Computed values

Rh2Ta (space group #141), (101) surface, 7.6 Å thick; r2SCAN+SOC; density of states within about 0.2 eV of the Fermi level 0.697 states/eV per atom
SrSnS2 (space group Pmn21); PBEsol; mean electron effective mass 0.23 electron masses
MgHfTiO5 (space group Cmc21); r2SCAN-L (remark: doubtful: it includes the strain energy of another functional's geometry); energy of mixing from MgTi2O5 and MgHf2O5 in the Cmcm structure 11.22 meV/atom
In3AgAu12 (space group #38), neutral Ag-on-In antisite defect (site 1 of 2), 32 atoms per supercell; r2SCAN; mean outward shift of the defect site's first shell of neighbours -0.014 Å; largest shift of a host atom 0.027 Å
chalcopyrite copper gallium telluride, Ge-for-Cu substitution, 1 of 16 replaced; N12 (remark: doubtful: it includes the strain energy of another functional's geometry); substitution energy 1.76 eV
Mo3Nb2 (space group #166), (0001) surface, 9.2 Å thick; r2SCAN; work function 3.87 eV
SnTi4C2Se (space group #187), Hf-for-Ti substitution (site 1 of 2), 1 of 16 replaced; SevenNet-l3i5 (machine-learned potential); substitution energy 0.01 eV
AgNiCa2C (space group #123), neutral C-on-Ni antisite defect, 30 atoms per supercell; LDA; density of states within about 0.4 eV of the Fermi level 0.447 states/eV per atom